Calculated properties

## α-cristobalite SiO2(101) with 4.9 single silanols per nm², reaction B-O-H* + Sn(NMe2)4 → B-O-Sn(NMe2)3* + HNMe2 (next cycle's ligand exchange; following O-H* + BCl3 → O-BCl2* + HCl and then O-BCl2* + H2O → O-BCl(OH)* + HCl and then O-BCl(OH)* + H2O → O-B(OH)2* + HCl; the grafted B is bonded to one O of the surface), 1.63 nm² cell
r²SCAN+rVV10 results
highest occupied level of the slab (before the step, relative to vacuum): -8.05 eV
lowest unoccupied level of the slab (before the step, relative to vacuum): -1.42 eV
change in the cell's outward dipole (at the transition state, from the surface before the step): 0.87 e Å

## Si(110), with one H on each top Si atom, etch step (*Si)(*SiH)SiF2 + F2(g) → (*Si)SiF3 + *SiHF (F2 breaking the Si-Si chain bond; once the site has reacted with 1 HF), 1.25 nm² cell
r²SCAN+rVV10 results
remark: its k-points omit Γ, so the gap may be too wide
highest occupied level of the slab (before the step, relative to vacuum): -5.50 eV
lowest unoccupied level of the slab (before the step, relative to vacuum): -3.45 eV

## Ge(111):H (1 H per top Ge), etch step (*Ge)SiI3 + HCl(g) → *GeH + SiI3Cl(g) (HCl breaking the last Si-Ge back bond), 1.25 nm² slab model
r²SCAN+rVV10 results
remark: its k-points omit Γ, so the gap may be too wide
highest occupied level of the slab (before the step, relative to vacuum): -4.91 eV
lowest unoccupied level of the slab (before the step, relative to vacuum): -3.42 eV
highest occupied level of the slab (after the step, with any gaseous product gone, relative to vacuum): -4.69 eV